First-principles data

Q: What does DFT (PBE) give for CoNiSi2 (space group #31) (-1.5% biaxial strain in the (100) plane, other dimensions held)?
A: The average nearest-neighbour interatomic distance is 2.258 Å, the minimum first-shell distance around Co is 2.271 Å and the distance from Co to its farthest first-shell neighbor is 2.708 Å.

Task: estimate the DFT (PBE) result for Na2SnBr3I3 (space group #42).
Answer: cell volume per atom 46.2 Å³/atom

Task: estimate the DFT (PBEsol) result for ScInN2 (space group #166) (-1.5% uniaxial strain along [0001]).
Answer: cell volume per atom 11.7 Å³/atom

Task: estimate the PET-OMAD-S (machine-learned potential) result for LiCuB2C2 (space group Imm2) (remark: without LO-TO splitting).
Answer: highest-frequency Γ mode without LO–TO splitting 1123 cm⁻¹

Q: What does DFT (PBEsol) give for VPb3 (space group #223)?
A: The magnetic moment per atom is 0.78 μB per atom.

Task: estimate the PW91 result for Fe2Pd (space group P-6m2).
Answer: magnetic moment per atom 1.91 μB per atom

Task: estimate the PBE+D3(BJ) result for HfTiI8 (space group P2) (-1% uniaxial strain along [010]).
Answer: cell volume per atom 37.9 Å³/atom

Task: estimate the PBE+D3(BJ) result for a 2D slab of Si (remark: doubtful).
Answer: electron work function 4.59 eV

Q: What does DFT (r2SCAN) give for GeSiN2O (space group Cm) (-0.75% biaxial strain in the (100) plane)?
A: The directional harmonic mean hole mass ⟨1/m_h*⟩⁻¹ is 1.805 mₑ, the strain energy is 1.612 meV/atom and the mean in-plane stress (negative in compression) is -2.376 GPa.

Task: estimate the DFT (PBEsol) result for GeSnSbCl (space group #38).
Answer: DOS near E_F (about ±0.2 eV) 0.455 states/eV per atom and average v_F 6.344 10⁵ m/s

Task: estimate the DFT (PBEsol) result for InH2Cl (space group #191).
Answer: DOS near E_F (about ±0.2 eV) 0.142 states/eV per atom

Task: estimate the SevenNet-0 (machine-learned potential) result for BaSrZr2O6 (space group #25).
Answer: lowest zone-centre optic mode frequency (negative when imaginary) 46.94 cm⁻¹